Cd2TeO5 (space group Cmcm)
functional: HSE06
calculated energy band gap: 2.40 eV

CsLiZnAl2Te5 (space group P2221)
functional: HSE06+D3
calculated energy band gap: 2.07 eV

Pb2O3 (space group R-3)
functional: HSE06 with spin-orbit coupling
calculated energy band gap: 2.58 eV

Mg6GeO8 (space group Fm-3m)
functional: HSE06
calculated energy band gap: 6.23 eV